formula & symmetry & theory & calculated energy band gap [eV] \\
\hline
ordered Hf$_{0.25}$Zr$_{0.25}$Ti$_{0.5}$O$_{2}$ & Pmm2 & DFT (PBE) & 2.3 \\